Simulation summary

r2SCAN on HSE06 geometries run on monoclinic HfO2 (space group P21/c), Ag on Hf's site, charge -2, spin 1/2, about C1 symmetry, nucleus: O with 2 Hf at 1.99 to 2.06 Å and 1 Ag at 2.06 Å, 2.06 Å from the atom with the most spin finished: electric quadrupole interaction constant eQV_zz/h of O-17 = -3.00 MHz, Voronoi atomic spin population ρ = 0.144 electrons